First-principles data

InAlP2:Si (P-4m2, 12.5% of In sites, [Si] = 1.4×10²¹ cm⁻³), ordered alloy, periodic array of neutral dopants, at the undoped r2SCAN lattice, no spin-orbit coupling | LAK on r2SCAN geometries (remark: the same calculation in HSE06 missed its lab check; the Fermi level is uncertain; the sampled k-points may miss some valleys) | Fermi level above the valence band edge 2.572 eV
amorphous indium zinc oxide with an atomic In:Zn ratio of 1:3, O atom (bonded to 1 In and 3 Zn; 3.41 Å from the defect) at interstitial H (charge -1; as H on metal; nearest metals Zn at 1.6 Å, Zn at 1.9 Å, In at 2.2 Å, Zn at 3.0 Å and Zn at 3.1 Å) | HSE06 on r2SCAN geometries (remark: such values missed their lab check; a learned potential made the glass; usually not the lowest form at this charge; the sign means little, as η is near 1) | quadrupole coupling C_Q of ¹⁷O -1.85 MHz
cluster of 2 indium atoms on a silanized, (101)-oriented α-cristobalite SiO2 substrate with 2.4 trimethylsilyloxy and 2.4 OH groups per square nanometre, lowest flat-lying form | r2SCAN+rVV10 (remark: may include a change of the surface itself; an atom lies within the surface; the flat form isn't level) | shortest In-In distance within the cluster 3.02 Å | shortest distance to a surface H atom 2.74 Å | net Bader charge on the cluster 0.20 e | net Hirshfeld spin moment on the cluster 1.5 μB | adhesion energy against the free cluster frozen in this shape (positive if bound) 0.54 eV
hydroxylated bixbyite-type Y2O3(111) (3.1 bridging OH nm⁻²), band of the O-H stretch of OH bonded to three Y (2 modes per cell) at the reacting site before the step O-H* + MoO2Cl2 → O-MoO2Cl* + HCl, 1.9 nm² cell | rev-vdW-DF2 | mean length of the stretching bonds 0.972 Å
[Ru(NH3)4(H2O)2]⁴⁺ in the aqueous phase, octahedral, triplet | ωB97M-V/SMD//B3LYP-D4 with no outer waters | intrinsic atomic orbital charge on Ru 1.70 e | mean intrinsic atomic orbital charge per ammonia ligand 0.41 e | mean intrinsic atomic orbital charge per water ligand 0.32 e | intrinsic atomic orbital charge on the most positive H 0.477 e | spin population on Ru 1.88
non-crystalline Ta2O5 with 4.7 surface OH per nm², reaction O-H* + O-Zr(NMe2)3* → (O)2Zr(NMe2)2* + HNMe2 (later ligand exchange; following O-H* + Zr(NMe2)4 → O-Zr(NMe2)3* + HNMe2; the grafted Zr is bonded to two O and one OH of the surface), 1.27 nm² cell | r2SCAN+rVV10 (remark: one patch of a glass that a learned potential made; the proton has already passed before the step; the saddle may be that of another motion; the starting fragment isn't quite the equation's) | zero-point correction to the activation barrier (from the start of the path) -0.06 eV
amorphous indium gallium oxide with an atomic In:Ga ratio of 1:5, O atom (neighbours Ga at 1.87 Å (which has 4 O), Ga at 1.97 Å (4 O), In at 2.27 Å (5 O), In at 2.47 Å (6 O); 1.48 Å from the defect) at an O vacancy (charge +2; the missing O was bonded to 3 Ga; nearest metals Ga at 1.6 Å, Ga at 2.0 Å, Ga at 2.1 Å, In at 2.9 Å and Ga at 3.6 Å) | HSE06 on r2SCAN geometries (remark: such values missed their lab check; a learned potential made the glass) | quadrupole coupling C_Q of ¹⁷O 4.87 MHz | field-gradient asymmetry η 0.55
zinc-blende ZnSe in F-43m, Al on Zn's site next to a vacancy of Zn, in its lowest form at each charge | DFT (r2SCAN) (remark: not checked against measurements) | relaxation volume (charge 0) -10.9 Å³ | slope of the formation energy with tensile biaxial strain in the (001) plane (charge 0, minimum over orientations) 8 meV/% | slope of the formation energy with tensile biaxial strain in the (001) plane (charge 0, maximum over orientations) 51 meV/% | slope of the formation energy with tensile strain under uniaxial stress along [110] (charge 0, minimum over orientations) 4 meV/% | slope of the formation energy with tensile strain under uniaxial stress along [110] (charge 0, maximum over orientations) 40 meV/%